compound  space group  theory  result
defect chalcopyrite ZnGa2Te4  I-4  r2SCAN and r2SCAN+rVV10  highest linear electro-optical (Pockels) coefficient 5.72 pm/V; maximum electro-optic figure of merit n³r 156 pm/V; maximum electro-optic figure of merit n³r/ε (ε along the field) 13.5 pm/V
orthorhombic RbGd₂CuSe₄  Cmcm  r2SCAN+rVV10  mean on-site force constant Φ_ii of Rb 42 N/m; mean on-site force constant Φ_ii of Gd 115 N/m; mean on-site force constant Φ_ii of Cu 59 N/m; mean on-site force constant Φ_ii of Se 102 N/m